1. tetragonal (P42/nmc) Hf0.5Zr0.5O2 with Be on 3.12% of the cation sites and compensating vacancies on 1.56% of the O sites, clamped to the polar phase's (001) plane at -2% biaxial strain, in its own lowest orientation, one quasi-random Zr16Hf15BeO63 cell: r²SCAN+rVV10 average length of bonds to Be 1.658 angstrom